Calculated properties

Q: What does DFT-r2SCAN give for Co3PdPt2 [P4/mmm]?
A: The volume is 13.3 Å³ per atom.

Q: What does DFT-r2SCAN give for MnInCr4Se8 [No. 216]?
A: The volume is 22.5 Å³ per atom.